DFT results

Compound  Symmetry  Case  Theory  Remark  Result  lab value
SbB4P5  R3m, No. 160  -  GFN1-xTB (tight binding)  -  atomic volume 13.5 A^3/atom  -
Ti4O5  I4/m, No. 87  (001) biaxial strain, ε = -2%  PBEsol+DMFT  -  largest lasting magnetic moment of any d shell in the paramagnetic regime 0.165 μB; max. d-shell μ_inst 1.434 μB; mass enhancement m*/m 1.345  -
C7H3F2N  P2_1/m, No. 11  -  PET-MAD-S 1.6+D3(BJ) (machine-learned potential)  -  formation energy -0.26 eV atom⁻¹  -
Ru3Ni2Co2  C2/m  -  PBEsol  -  average distance from the Ni site to its 12 nearest neighbors 2.549 Å  -
Ta3Ru4Cu  Pmmm, No. 47  +2% uniaxial deformation along [001], cell otherwise fixed  r2SCAN  -  density of states within about 0.2 eV of the Fermi energy 0.282 states/eV per atom; E_strain 6.726 meV atom⁻¹; longitudinal stress in uniaxial tension (+) or compression (−) 7.236 GPa  -
Na2AgCl  Cmcm, No. 63  -  PBEsol  -  formation energy -0.81 eV atom⁻¹  -
Ta2WSiC4  P3m1, No. 156  (0001) biaxial strain, ε = +2.25%  PET-MAD-S 1.6 (machine-learned potential)  -  atomic volume 13.2 A^3/atom  -
ZrTi3Si3Ge  Pm  +1.8% shear strain between [100] and [010]  r2SCAN  -  mean distance to the closest neighbouring atom 2.515 Å; min. Si–1NN distance 2.382 Å; first-shell Si bond distance (max.) 2.919 Å  -
Ti2AuNiCu2In2  P-4m2, No. 115  -  HSE06  -  bulk modulus K 140 GPa  -
cadmium diarsenide  I4_122, No. 98  (110) biaxial strain, ε = +2%  WC  -  atomic volume 25.6 A^3/atom  -
Ir4Zn3Sn  I4/mmm  -  HSE06  -  atomic volume 14.3 A^3/atom  -
SbBS  R-3m, No. 166  lattice fixed to that of SbBSe  r2SCAN  -  calculated band gap Eg 0.00 eV  -
CaPdNiGa2  I-4m2, No. 119  at 2.5 GPa  r2SCAN  -  atomic volume 17.2 A^3/atom  -
Ag2Sb2SeS5  Cm, No. 8  -  LDA  -  calculated band gap Eg 0.00 eV  -
BaSrScFeO6  F-43m, No. 216  -  SevenNet-0 (machine-learned potential)  not the ground state; without LO-TO splitting  maximum zone-center phonon frequency (no LO-TO splitting) 676 cm-1  -
eta-Cu2In  P63/mmc  -  PBEsol  -  formation energy 0.06 eV atom⁻¹  formation enthalpy = -24 kJ/mol (η)
Fe4PtNi5  C2/m  -  SevenNet-0 (machine-learned potential)  -  formation energy -0.05 eV atom⁻¹  -
Sr5Ba  P4/mmm, No. 123  -  PBEsol  -  lowest q = 0 optical phonon frequency ν_opt (minus sign if imaginary) 46.02 cm-1  -
BaVSe3  Pm-3m  -  r2SCAN  -  formation energy -1.31 eV atom⁻¹  -
SrMnWO6  P312, No. 149  -  HSE06  -  calculated band gap Eg 3.82 eV  -
Pd3SeS5  R3, No. 146  -  rev-vdW-DF2  -  formation energy -0.33 eV atom⁻¹  -
ZrMn2Pd9  P4/mmm  -  PBEsol+SOC  -  density of states within about 0.4 eV of the Fermi energy 0.742 states/eV per atom; largest atomic spin magnetic moment 3.813 μB; maximum on-site orbital magnetic moment (absolute value) 0.011 μB  -
rubidium hexafluorobromate  R-3m, No. 166  -  PBEsol  -  bulk modulus K 13 GPa  -
Ba2PbTeO6  C2/m, No. 12  -  DD-r2SCANH  -  calculated min. direct gap 4.825 eV  -